First-principles data

HISS gives the H(i)–B(C) complex in cubic diamond (carbon) (total magnetization (μB): 0 for q = 0, 1 for q = -1) (remark: the pair isn't bound at some charges; from an extrapolated curve; such values missed their lab check) a relaxation energy in charge state -1, from the equilibrium geometry of charge state 0 of 3.34 eV.
hybrid DFT (HSE06) gives the Pt(Si)–In(Si) complex in diamond cubic silicon (total magnetization (μB): 1 for q = 0, 0 for q = -1) (remark: such values missed their lab check) a relaxation energy in charge state 0, from the equilibrium geometry of charge state -1 of 0.15 eV, a Huang–Rhys factor in charge state 0, starting from the geometry of charge state -1 of 11, an effective harmonic phonon energy of the q = 0 potential energy curve in the 0/-1 configuration coordinate diagram of 13 meV, a relaxation energy in charge state -1, from the equilibrium geometry of charge state 0 of 0.17 eV, a Huang–Rhys factor in charge state -1, starting from the geometry of charge state 0 of 13 and an effective harmonic phonon energy of the q = -1 potential energy curve in the 0/-1 configuration coordinate diagram of 13 meV.
hybrid DFT (HSE06) gives the H(i)–W(Hf) complex in ordered Hf0.5Zr0.5O2 in No. 7 (total magnetic moment 2 μB for q = -1 and 1 μB for q = -2, metastable configuration at q = -1) (remark: such values missed their lab check) a relaxation energy in charge state -1, from the equilibrium geometry of charge state -2 of 1.20 eV, a Huang–Rhys factor in charge state -1, starting from the geometry of charge state -2 of 48, an effective harmonic phonon energy of the q = -1 potential energy curve in the -1/-2 configuration coordinate diagram of 20 meV, a relaxation energy in charge state -2, from the equilibrium geometry of charge state -1 of 1.19 eV, a Huang–Rhys factor in charge state -2, starting from the geometry of charge state -1 of 40 and an effective harmonic phonon energy of the q = -2 potential energy curve in the -1/-2 configuration coordinate diagram of 24 meV.
DFT (r2SCAN) predicts that P on N's site next to interstitial Ga in wurtzite GaN in P63mc (net spin 0 μB at charge +3 and 1 μB at charge +2, in a metastable form at charge +2) (remark: one charge is never the lowest (negative U); from an extrapolated curve; such values missed their lab check) has a relaxation energy in charge state +2, from the equilibrium geometry of charge state +3 of 0.54 eV and a Huang–Rhys factor in charge state +2, starting from the geometry of charge state +3 of 14.
DFT (r2SCAN) predicts that the V(O)–C(O) complex in quartz (silicon dioxide) in No. 154 (total magnetization (μB): 0 for q = +2, 1 for q = +1) (remark: an unsure charge correction; such values missed their lab check) has a relaxation energy in charge state +2, from the equilibrium geometry of charge state +1 of 0.91 eV, a Huang–Rhys factor in charge state +2, starting from the geometry of charge state +1 of 22, an effective harmonic phonon energy of the q = +2 potential energy curve in the +2/+1 configuration coordinate diagram of 29 meV, a relaxation energy in charge state +1, from the equilibrium geometry of charge state +2 of 1.18 eV, a Huang–Rhys factor in charge state +1, starting from the geometry of charge state +2 of 27 and an effective harmonic phonon energy of the q = +1 potential energy curve in the +2/+1 configuration coordinate diagram of 35 meV.
hybrid DFT (HSE06) predicts that C(i) in zinc-blende gallium(III) arsenide in No. 216 (total magnetization (μB): 2 for q = 0, 1 for q = -1) (remark: the spin is unsure; such values missed their lab check) has a relaxation energy in charge state 0, from the equilibrium geometry of charge state -1 of 0.37 eV and a relaxation energy in charge state -1, from the equilibrium geometry of charge state 0 of 0.50 eV.
DFT (r2SCAN) predicts that the V(Ga)–N(O) complex in monoclinic gallia (with the Ga site 4-coordinated by O (⟨d⟩ = 1.84 Å) and the O site 3-coordinated by Ga (⟨d⟩ = 1.87 Å), net spin moment 1 μ_B at q = +1, 2 μ_B at q = 0, q = +1 metastable) (remark: it has rearranged away from the named sites; the same atoms are lower as another defect; one charge is never the lowest (negative U); from an extrapolated curve; such values missed their lab check) has a relaxation energy in charge state 0, from the equilibrium geometry of charge state +1 of 3.67 eV.
HISS gives As(N) in wurtzite aluminum nitride (total magnetization (μB): 1 for q = +3, 2 for q = +2) (remark: the spin is unsure; a lower electronic state was found; such values missed their lab check) a relaxation energy in charge state +3, from the equilibrium geometry of charge state +2 of 1.38 eV and a relaxation energy in charge state +2, from the equilibrium geometry of charge state +3 of 2.87 eV.